Simulation summary

Calculations on Cs<sub>2</sub>Zn<sub>2</sub>(SO<sub>4</sub>)<sub>3</sub> (P2<sub>1</sub>3, no. 198) with hybrid DFT (HSE06) yield an E<sub>form</sub> of -1.7 eV/atom.

With HSEsol, we obtain for In<sub>2</sub>SeS (R3m, no. 160) a calculated minimum vertical gap between the valence and conduction bands of 1.47 eV, a density ρ of 5.07 g cm⁻³ and an E<sub>hull</sub> (compound itself excluded from the hull) of 6 meV atom⁻¹.

With HSE06, on the structure from r²SCANh, of the electrons alone, at long wavelengths, we obtain for La2Ti2O7 (P21) a refractive index from the HSE06 hybrid functional of 2.177 and a HSE06 birefringence of 0.085.

With r²SCAN+rVV10, we obtain for HfSn<sub>2</sub>SeS<sub>3</sub> (Pnma, no. 62) a rigidity modulus of 22 GPa and an E-modulus of 55 GPa.

Calculations on CaSn3Te4 (R3m) with r²SCAN, of the electrons alone, at long wavelengths yield a birefringence of 0.090 and a refractive index of 5.669.

With DFT (r2SCAN), we obtain for the magnesium beryllium sulfide Mg<sub>3</sub>BeS<sub>4</sub> (P-43m, no. 215) a density ρ of 2.14 g cm⁻³, an E<sub>hull</sub> (compound itself excluded from the hull) of 78 meV atom⁻¹ and an energy of cohesion of 4.08 eV/atom.

Calculations on the vanadium chromium silicide VCr<sub>3</sub>Si (R3m, no. 160) with DFT (r2SCAN) yield a B<sub>0</sub> of 153 GPa.

Calculations on the tin germanide Sn<sub>3</sub>Ge (Pna2<sub>1</sub>, no. 33) (temperature: 300, bands: hse06, doping: 20) with r²SCAN's bands fitted to HSE06's (with spin-orbit coupling) yield a HSE06+SOC band gap of the bands used (negative for band overlap) of -0.01 eV.

With DFT (r2SCAN), we obtain for Ba<sub>6</sub>Hf<sub>5</sub>TaO<sub>17</sub>N (Pmmm, no. 47) (remark: without LO-TO splitting) a highest phonon wavenumber at q = 0 (without LO–TO splitting) of 780 cm-1.

Calculations on ScMgZr<sub>2</sub>Tc<sub>8</sub> intermetallic (P3m1, no. 156) with DFT (r2SCAN) yield a cell volume per atom of 17 Å³/atom.

Calculations on HfNbBi<sub>2</sub> intermetallic (P4/nmm, no. 129) with DFT (r2SCAN) yield a resistivity ρ at 300 K of 16 μΩ-cm.

Calculations on Zn<sub>4</sub>Sn<sub>2</sub>SeS<sub>3</sub>Cl<sub>8</sub> (Pm, no. 6) with r²SCAN+rVV10 yield a density ρ of 3.65 g cm⁻³, an E<sub>hull</sub> (compound itself excluded from the hull) of 22 meV atom⁻¹ and an energy of cohesion of 3.10 eV/atom.

Calculations on Cs2LiTaO4 (Cmc21) (temperature: 300) with Boltzmann equation in r²SCAN yield an average phonon broadening relative to mode frequency at room temperature from the BTE with the r2SCAN functional of 15.10 %.

With Meep, on r²SCAN+rVV10 with the gap of HSE06, we obtain for Ba<sub>2</sub>OSe (P4/nmm, no. 129) a polarization extinction ratio (PER) of the wire grid at 193 nm of 35.1 dB and a 193 nm transmittance as a wire-grid polarizer of 28 %.

With r²SCAN+rVV10, we obtain for the indium hafnium sulfide InHf<sub>4</sub>S<sub>7</sub> (R-3m, no. 166) a density ρ of 6.72 g cm⁻³, an energy of cohesion of 5.82 eV/atom and a D(E<sub>F</sub>) of 0.309 per eV per atom.

Calculations on Ga2As2HBr (P3m1) with DFT (r2SCAN) yield a calculated Kane energy E<sub>P</sub> of the lowest direct interband transition of 4.02 eV.

Calculations on Gd<sub>2</sub>YH<sub>3</sub>O<sub>3</sub> (Imm2, no. 44) with DFT (r2SCAN) yield an E<sub>form</sub> of -2.4 eV/atom.

With DFT (r2SCAN), we obtain for Er<sub>2</sub>O<sub>2</sub>(SO<sub>4</sub>) (C2/c, no. 15) a B<sub>0</sub> of 142 GPa.

Calculations on the manganese iron arsenide Mn<sub>4</sub>FeAs<sub>4</sub> (I4/m, no. 87) with DFT (r2SCAN) yield a density ρ of 6.31 g cm⁻³, an E<sub>hull</sub> (compound itself excluded from the hull) of 61 meV atom⁻¹, an energy of cohesion of 3.56 eV/atom and a D(E<sub>F</sub>) of 0.42 per eV per atom.

With r²SCANh, we obtain for the cadmium zirconium titanium oxide Cd<sub>8</sub>ZrTi<sub>7</sub>O<sub>24</sub> (R3, no. 146) a magnetic moment of 0.0 μB per atom.

With DFT (r2SCAN), we obtain for NbGaAl<sub>4</sub> intermetallic (P6<sub>3</sub>22, no. 182) a magnetic moment of 0.0 μB per atom.

Calculations on Rh<sub>2</sub>Si<sub>3</sub>Se<sub>3</sub> (R-3, no. 148) with r²SCAN+rVV10 yield a B<sub>0</sub> of 125 GPa.

With G0W0 from r²SCAN, we obtain for Pt<sub>2</sub>Au<sub>4</sub>In intermetallic (I4/mmm, no. 139) a G0W0 quasiparticle lifetime of electrons 2 eV above the Fermi level of 16.7 fs, an electron λ<sub>inel</sub> (2 eV, G₀W₀) of 21.1 nm, an electron λ<sub>inel</sub> (5 eV, G₀W₀) of 3.9 nm, a G0W0 hole lifetime at 2 eV of 11.8 fs and a G0W0 hole inelastic mean free path at 2 eV of 2.7 nm.

Calculations on Na<sub>2</sub>B<sub>4</sub>O<sub>7</sub> (I4<sub>1</sub>cd, no. 110) with DFT (r2SCAN) yield a lowest principal piezoelectric d coefficient (E ∥ polar axis) of -9.2 pC/N, a highest piezoelectric coupling k² for thickness-shear vibration of 15.8 %, a max. clamped-film piezoelectric constant e31,f of 0.78 C/m2 and a maximum piezoelectric energy-harvesting FOM (e<sub>31</sub>,f)²/(ε_0ε_r) of 12.0 GPa.